DFT results

## Mn4Co11Ga5 (space group R-3m)
r²SCAN results
Bader partial charge averaged over Mn sites: 0.53 e
Bader partial charge averaged over Co sites: -0.28 e
Bader partial charge averaged over Ga sites: 0.20 e

## Zr3Co2Zn9 (space group Immm)
r²SCAN results
Bader partial charge averaged over Zr sites: 1.47 e
Bader partial charge averaged over Co sites: -0.47 e
Bader partial charge averaged over Zn sites: -0.38 e